Ca on Ga's site next to interstitial F in wurtzite GaN (P63mc) (charge -1, C1 symmetry, local vibrational mode: the 8th highest of 9, in a phonon gap) was studied in DFT-r2SCAN, where its fraction of the mode's kinetic energy on one N atom 2.33 Å from the defect F atom equals 0.02 and its angle of the mode eigenvector to the crystallographic c axis at the defect's fluorine atom equals 72 deg.
Within DFT-r2SCAN, Si on Zn's site next to Sn on Zn's site in wurtzite ZnO (P63mc) (charge +2, Cs symmetry, local vibrational mode: the 6th highest of 6, mostly of atoms other than the defect's Si, in a phonon gap) is found to have a fraction of the mode's kinetic energy on one O atom 1.62 Å from the defect Si atom of 0.13, a proportion of the vibrational mode's kinetic energy carried by an O neighbour 1.66 Å away from the Si of the defect (greater share of 2 such neighbours) of 0.13, a fractional contribution of the defect's silicon atom to the kinetic energy of the mode of 0.09, a kinetic energy distribution (KED) fraction for the more weakly contributing of 2 O atoms located 1.66 Å from the defect Si of 0.09, a fraction of the mode's kinetic energy on one O atom 1.67 Å from the defect Si atom of 0.08 and a kinetic energy distribution (KED) fraction for one zinc atom in the vicinity of the defect of 0.06.
Within DFT-r2SCAN, the (Al_Ge + P_Ge) complex in diamond-cubic germanium (Fd-3m, cubic) (at the measured lattice, charge 0, C3v symmetry, local vibrational mode: the 3rd highest of 3, 2-fold degenerate) is found to have a fractional contribution of the defect's phosphorus atom to the kinetic energy of the mode of 0.73, a fraction of the mode's kinetic energy on a Ge atom 2.41 Å from the defect's P atom (largest fraction among 3 such atoms) of 0.06, a kinetic energy fraction of the mode localized on the 2nd largest contributor of the 3 Ge neighbors at 2.41 Å from the defect P of 0.06, a 3rd largest fractional contribution to the mode kinetic energy among the 3 Ge neighbors 2.41 Å away from the P of the defect of 0.06 and a fractional contribution of the defect's aluminum atom to the kinetic energy of the mode of 0.03.
The (N_O + Ti_In) complex in cubic indium sesquioxide (charge +3, C1 symmetry, local vibrational mode: the 2nd highest of 2 found about its light atoms, mainly a stretch of Ti-N) was studied in DFT-r2SCAN (remark: may lie within the host's longitudinal optical band), where its fractional contribution of the defect's nitrogen atom to the kinetic energy of the mode equals 0.18 and its kinetic energy distribution (KED) fraction for one titanium atom 1.98 Å from the defect's nitrogen equals 0.13.
The (C_As + H_i) complex in cubic boron arsenide (F-43m, cubic) (charge 0, C3v symmetry, local vibrational mode: the 8th highest of 9, 2-fold degenerate, in a phonon gap) was studied in DFT-r2SCAN, where its fractional contribution of the defect's carbon atom to the kinetic energy of the mode equals 0.33, its fraction of the mode's kinetic energy on a B atom 1.70 Å from the defect's C atom (largest fraction among 3 such atoms) equals 0.15, its kinetic energy fraction of the mode localized on the 2nd largest contributor of the 3 B neighbors at 1.70 Å from the defect C equals 0.15, its 3rd largest fractional contribution to the mode kinetic energy among the 3 B neighbors 1.70 Å away from the C of the defect equals 0.12, its kinetic energy distribution (KED) fraction for one boron atom 1.42 Å from the defect's hydrogen equals 0.07 and its fractional contribution of the defect's hydrogen atom to the kinetic energy of the mode equals 0.03.
The (Be_In + P_In) complex in zinc-blende indium(III) phosphide (charge -1, Cs symmetry, local vibrational mode: the 7th highest of 13 found about its light atoms, mostly of atoms other than the defect's Be and P, in a phonon gap) was studied in DFT-r2SCAN (remark: further local modes may be missing; the cell may be too small), where its proportion of the vibrational mode's kinetic energy localised on the phosphorus neighbour with the greater share among the 2 at 2.32 Å from the defect's phosphorus equals 0.34, its fraction of the mode's kinetic energy on a P atom 2.32 Å from the defect P (smaller fraction of 2 such atoms) equals 0.26, its kinetic energy distribution (KED) fraction for one phosphorus atom 2.24 Å from the defect's beryllium equals 0.21 and its kinetic energy distribution (KED) fraction for one phosphorus atom 2.26 Å from the defect's beryllium equals 0.02.
Within DFT-r2SCAN, the (Al_La + H_i) complex in hexagonal lanthanum(III) oxide (P-3m1, trigonal) (charge +1, C1 but nearly Cs symmetry, local vibrational mode: the 2nd highest of 7, a bend or wag of H across its bond to O) is found to have a fractional contribution of the defect's hydrogen atom to the kinetic energy of the mode of 0.95, a fraction of the mode's kinetic energy on one O atom 0.97 Å from the defect H atom of 0.02 and an angle of the mode eigenvector to the crystallographic c axis at the defect's hydrogen atom of 45 deg.
Within DFT-r2SCAN, a pair made of Mg on the Si site and vanadium on the Si site in 4H-silicon carbide (P63mc, hexagonal) (4H polytype, charge -1, Cs symmetry, local vibrational mode: the highest of 5, mostly of atoms other than the defect's Mg) (remark: the structure may be metastable in r2SCAN; may lie within the host's longitudinal optical band) is found to have a mode KE fraction on one C at 2.07 Å from defect Mg (higher of 2 values) of 0.31 and a lesser of the fractional contributions to the mode kinetic energy from the 2 C neighbours 2.07 Å away from the Mg of the defect of 0.28.
Within DFT-r2SCAN, C on N's site next to Si on Al's site in wurtzite AlN (P63mc) (charge 0, Cs symmetry, local vibrational mode: the only one, shared by the defect's Si and C) is found to have a fractional contribution of the defect's carbon atom to the kinetic energy of the mode of 0.70, a fractional contribution of the defect's silicon atom to the kinetic energy of the mode of 0.16 and an angle of the mode eigenvector to the crystallographic c axis at the defect's carbon atom of 74 deg.
The (C_S + Va_W) complex in tungstenite (tungsten disulphide) (P63/mmc, hexagonal) (2H polytype, at the measured lattice, charge 0, C1 symmetry, local vibrational mode: the 5th highest of 6, mostly of atoms other than the defect's C, in a phonon gap) was studied in DFT-r2SCAN, where its fraction of the mode's kinetic energy on one S atom 1.80 Å from the defect C atom equals 0.40, its fraction of the mode's kinetic energy on one S atom 1.81 Å from the defect C atom equals 0.18, its fractional contribution of a nearby sulfur atom to the kinetic energy of the mode (greater of 2 such contributions) equals 0.10, its fraction of the mode's kinetic energy on one S atom 1.79 Å from the defect C atom equals 0.05, its kinetic energy distribution (KED) fraction for one tungsten atom 2.21 Å from the defect's carbon equals 0.05 and its fractional contribution of the defect's carbon atom to the kinetic energy of the mode equals 0.03.
Within DFT-r2SCAN, the (B_Mg + F_O) complex in magnesia (Fm-3m, cubic) (charge +2, Cs symmetry, local vibrational mode: the 3rd highest of 4, mostly of atoms other than the defect's B and F) is found to have a proportion of the vibrational mode's kinetic energy carried by an O neighbour 1.41 Å away from the B of the defect (greater share of 2 such neighbours) of 0.32, a kinetic energy distribution (KED) fraction for the more weakly contributing of 2 O atoms located 1.41 Å from the defect B of 0.32, a fraction of the mode's kinetic energy on one O atom 1.40 Å from the defect B atom of 0.29 and a fractional contribution of the defect's boron atom to the kinetic energy of the mode of 0.04.
Within DFT-r2SCAN, As on Ga's site next to interstitial H in zinc-blende GaAs (F-43m) (charge +1, C3v symmetry, local vibrational mode: the 2nd highest of 2, a bend or wag of H across its bond to As, 2-fold degenerate) is found to have a fractional contribution of the defect's hydrogen atom to the kinetic energy of the mode of 0.99.